Calculated properties

We ran r²SCAN+rVV10 on Ga substituting for Ge (site 4 of 4) in ordered GeS0.25Se0.75 (space group P2_1) (site fraction 1/16) and found that its substitutional energy is 0.08 eV.
When an isolated sheet of NpSeO5 (space group P2_1/m) (2 monolayers) is calculated with r²SCAN+D3(BJ) (remark: doubtful), the cleaving energy is 0.45 J m⁻².
When Zr3Nb3Sn2Pb (space group P-62m) is calculated with OFR2, the average DOS within approximately ±0.4 eV of the Fermi level is 0.998 states/eV per atom.
We ran r²SCAN on SrPd2Al (10-10) (space group R-3m) (10.0 Å thick) and found that its mean distance to the closest neighbouring atom is 2.665 Å, its slab thickness between the outermost nuclei is 8.614 Å and its minimum nearest-neighbour distance is 2.421 Å.
We ran HSE12s on Sb substituting for S (next to 5 Pb and 1 Sr) in SrPb3S4 (space group Cmmm) (site fraction 1/16) and found that its calculated largest gap near E_F is 0.988 eV and its calculated HOMO-LUMO energy gap ΔE_HL is 0.000 eV.
We ran HSE on neutral interstitial Li in Ca3STe2 (space group P-3m1) (24-atom supercell) (remark: doubtful) and found that its total magnetization of the cell is 0.000 μ_B and its maximum local spin moment is 0.000 μ_B.
When K2MgSnTe4 (100) (space group I-42m) (17.1 Å thick) is calculated with SOGGA, the surface energy per unit area is 0.22 J m⁻².
When half-Heusler VRuSb (110) (6.3 Å thick) is calculated with HSE, the calculated E_g (direct) is 0.499 eV.